FeNb$_{2}$ in I4/mcm / HSE06 / theoretical band gap: 0.00 eV
CoSrSi in P4/nmm / r2SCAN / energy of formation: -0.43 eV/atom
ordered CdS0.25Se0.25Te0.5 in No. 115, neutral H interstitial (H_i), 32-atom cell, from the pure elements / HSE06 (remark: doubtful: it includes the strain energy of another functional's geometry) / defect formation energy: 1.74 eV
BaPdGe3 in I4mm, (100) surface, 4.5 Å film / HSE06 / density of states within about 0.2 eV of the Fermi level: 0.466 states/eV per atom
ZrHfCTe in P6$_{3}$mc, neutral C$_\text{i}$, 32-atom cell, from the pure elements / HSE06 (remark: doubtful: it includes the strain energy of another functional's geometry) / defect formation energy: 2.13 eV
BiBaBO$_{4}$ in P-1, neutral V$_\text{O}$ (site 1 of 3), 28-atom cell / HSE06 / mean outward shift of the defect site's first shell of neighbours: 0.120 Å / largest shift of a host atom: 0.411 Å
In$_{3}$Mg$_{4}$ in P6$_{3}$/m, Cu$_\text{Mg}$ (next to 9 In and 3 Mg), 1 in 16 / r2SCAN (remark: doubtful) / substitution energy: 0.64 eV
Nb$_{2}$MgS$_{4}$ in Pnnm / PBEsol (remark: without LO-TO splitting) / top optical phonon: 435 cm-1
ULa2O6 in P-3m1, (11-20) surface, 3.9 Å film / SevenNet-0 (machine-learned potential) / surface energy: 0.51 J/m2
Fe$_{2}$MgO$_{4}$ in P2/m, Ru$_\text{Fe}$, 1 in 8 / r2SCAN / net spin moment of the cell: 2 μB / largest spin moment on one atom: 3.831 μB
AuKRbSb in Amm2, Pb$_\text{Au}$, 1 in 8 / r2SCAN / lattice constant a: 7.053 Å / lattice constant b: 10.78 Å / lattice constant c: 7.795 Å / mean distance from the doped site to its 2 nearest neighbours: 3.013 Å / change in volume per atom: 2.586 %
Sn$_{2}$Sc$_{4}$N in I4/mmm / HSE06 / density of states within about 0.4 eV of the Fermi level: 0.580 states/eV per atom